| formula | system | functional | remark | result |
|---|---|---|---|---|
| Cl-doped amorphous Ga-Zn-O (one Cl_O, Ga:Zn = 2:1) | Fermi level at E_c, μ referenced to ½E[Cl₂] and ½E[O₂] | HISS | a learned potential made the glass; not checked against measurements; some of its traps are shallow in r2SCAN, and may ionise in a larger cell | root-mean-square deviation of the formation energy from its site average, charge -1 0.58 eV |
| three-step Ru(butadiene)(ethylbenzene)/O₃/H₂ thermal ALD process for Ru on Ru(101̄1) | doses: 10 Pa for 2 s then 100 Pa for 10 s then 100 Pa for 10 s, with 5 s purges, PhEt: ethylbenzene | a mean-field microkinetic model on rev-vdW-DF2 (worse than guessing on published processes) | this model missed its lab check; the precursor already loosens a ligand as it lands; the model has no sink for the precursor's carbon, so any that stays limits growth; saturation is unsure, as dense layers rebuild the surface; no growth of Ru; that may be false, as this functional puts deposition too far uphill | net GPC (Ru, 100 °C) 0.14 atoms/nm² |
| Al(N(CH3)2)(acac) adsorbed on Al-terminated NiAl(100) | acac: acetylacetonate | RPBE//rev-vdW-DF2 | the same calculation in rev-vdW-DF2 missed its lab check | E_form (ref. Al(s), CH₄(g), H₂O(g), NH₃(g), H₂(g)) 5.40 eV |
| breaking of the Ga-N bond in a cluster model of GaN, GaF₂(H₂O)-NHGa(OH)₂(H₂O), on reaction with H₃PO₄ in the aqueous phase | pathway with the entering group first bound to the metal, at 1 M etchant with 3 more explicit waters | ωB97M-V/C-PCM//B3LYP-D4 | this method missed its lab check; includes the metal's uptake of water; the metal may hold too few waters; forms with a further bridge, which can be much lower, were left out | free energy of the pre-reaction complex with respect to the isolated reactants at 25 °C -33.3 kJ/mol; Gibbs energy of activation Δ‡G for TS1 measured from the isolated reactants (formation of the Ga-O bond, 25 °C) -16.2 kJ/mol; Gibbs free energy of the intermediate (bond intact, new non-water ligand on the metal) relative to the separated reactants at 25 °C -56.5 kJ/mol; G_rel of the second TS (Ga–N bond rupture with 2 H transfers, 25 °C, isolated reactants = 0) 26.4 kJ/mol; Gibbs free energy of the product complex relative to the separated reactants at 25 °C -82.9 kJ/mol |